Computed values

DFT-r2SCAN gives orthorhombic MgMn4P2 (Cmmm) a smallest phosphorus–phosphorus separation d_min of 2.24 Å, a first-neighbor distance r(Mn–P) of 2.36 Å and a first-neighbor distance r(Mg–P) of 3.06 Å.
DFT-r2SCAN predicts that ScRh4Sn3 (I4/mmm) has a first-neighbor distance r(Rh–Sn) of 2.77 Å and a first-neighbor distance r(Sc–Rh) of 2.81 Å.
DFT-r2SCAN gives cubic LuAg6O8Cl (Fm-3m) a first-neighbor distance r(Ag–O) of 2.07 Å, a first-neighbor distance r(Lu–O) of 2.34 Å and a first-neighbor distance r(Ag–Cl) of 3.49 Å.
DFT-r2SCAN predicts that tetragonal YIn2F4 (I4/mmm) has a first-neighbor distance r(In–F) of 2.17 Å and a first-neighbor distance r(Y–F) of 2.17 Å.
DFT-r2SCAN predicts that orthorhombic TcOF3 (P2_12_12_1) has a first-neighbor distance r(Tc–O) of 1.81 Å and a first-neighbor distance r(Tc–F) of 1.84 Å.
DFT-r2SCAN gives monoclinic CrPd8Pt2 (C2/m) a smallest palladium–palladium separation d_min of 2.72 Å, a first-neighbor distance r(Cr–Pd) of 2.73 Å and a smallest platinum–platinum separation d_min of 2.75 Å.
DFT-r2SCAN gives L21 Co2VSn a first-neighbor distance r(Co–Sn) of 2.59 Å and a first-neighbor distance r(Co–V) of 2.59 Å.
DFT-r2SCAN gives Zr2Cu2Si2AsP (P4mm) a first-neighbor distance r(Cu–P) of 2.39 Å, a first-neighbor distance r(Cu–As) of 2.51 Å, a smallest silicon–silicon separation d_min of 2.56 Å, a first-neighbor distance r(Zr–P) of 2.73 Å and a first-neighbor distance r(Zr–As) of 2.75 Å.
r2SCAN+rVV10 predicts that RbEuS2 (R-3m) has a first-neighbor distance r(Eu–S) of 2.82 Å and a first-neighbor distance r(Rb–S) of 3.33 Å.
DFT-r2SCAN gives monoclinic Mn2Au3 (C2/m) a first-neighbor distance r(Mn–Au) of 2.77 Å.
DFT-r2SCAN predicts that monoclinic Ca2Mg2As3 (C2/m) has a smallest arsenic–arsenic separation d_min of 2.52 Å, a first-neighbor distance r(Mg–As) of 2.60 Å and a first-neighbor distance r(Ca–As) of 2.96 Å.
DFT-r2SCAN predicts that BiMnS2Cl (Pnma) has a first-neighbor distance r(Mn–S) of 2.51 Å, a first-neighbor distance r(Mn–Cl) of 2.56 Å and a first-neighbor distance r(Bi–S) of 2.60 Å.
r2SCAN+rVV10 gives monoclinic CsPuVSe4 (P2_1/m) a first-neighbor distance r(V–Se) of 2.27 Å, a first-neighbor distance r(Pu–Se) of 2.96 Å and a first-neighbor distance r(Cs–Se) of 3.51 Å.
DFT-r2SCAN gives rhombohedral SnNb(PO4)3 (R3c) a first-neighbor distance r(P–O) of 1.51 Å, a first-neighbor distance r(Nb–O) of 1.94 Å and a first-neighbor distance r(Sn–O) of 2.01 Å.
r2SCAN+U+rVV10 predicts that trigonal Rb3CdMn2Cl9 (P-3m1) has a first-neighbor distance r(Mn–Cl) of 2.51 Å, a first-neighbor distance r(Cd–Cl) of 2.59 Å and a first-neighbor distance r(Rb–Cl) of 3.58 Å.
r2SCAN+rVV10 gives triclinic C18H10FeN4 (P-1) a first-neighbor distance r(C–H) of 1.08 Å, a first-neighbor distance r(C–N) of 1.16 Å, a smallest carbon–carbon separation d_min of 1.36 Å and a first-neighbor distance r(Fe–C) of 2.01 Å.
r2SCAN+rVV10 predicts that monoclinic Na3YI6 (C2) has a first-neighbor distance r(Y–I) of 3.04 Å and a first-neighbor distance r(Na–I) of 3.14 Å.
DFT-r2SCAN predicts that tetragonal Y2FeAl8 (P4/mmm) has a first-neighbor distance r(Fe–Al) of 2.48 Å, a smallest aluminum–aluminum separation d_min of 2.60 Å and a first-neighbor distance r(Y–Al) of 2.98 Å.
DFT-r2SCAN predicts that tetragonal MgIr2Ga2 (P4/mbm) has a first-neighbor distance r(Ir–Ga) of 2.52 Å and a first-neighbor distance r(Mg–Ga) of 2.82 Å.
DFT-r2SCAN gives cubic Ra2MgPaO6 (Fm-3m) a first-neighbor distance r(Mg–O) of 2.13 Å, a first-neighbor distance r(Pa–O) of 2.15 Å and a first-neighbor distance r(Ra–O) of 3.03 Å.
DFT-r2SCAN predicts that monoclinic Sc2RhSi3 (Cm) has a first-neighbor distance r(Rh–Si) of 2.35 Å and a first-neighbor distance r(Sc–Si) of 2.81 Å.
r2SCAN+rVV10 predicts that triclinic C17H16Cl3N3O (P-1) has a first-neighbor distance r(H–N) of 1.02 Å, a first-neighbor distance r(C–H) of 1.08 Å, a first-neighbor distance r(O–N) of 1.29 Å, a first-neighbor distance r(C–N) of 1.30 Å, a smallest carbon–carbon separation d_min of 1.38 Å and a first-neighbor distance r(C–Cl) of 1.74 Å.
DFT-r2SCAN gives monoclinic Ba2GaGe (P2_1/m) a first-neighbor distance r(Ga–Ge) of 2.67 Å and a first-neighbor distance r(Ba–Ge) of 3.45 Å.
r2SCAN+rVV10 predicts that monoclinic Rb3YSb2Se6 (C2/m) has a first-neighbor distance r(Y–Se) of 2.88 Å, a first-neighbor distance r(Sb–Se) of 2.90 Å and a first-neighbor distance r(Rb–Se) of 3.40 Å.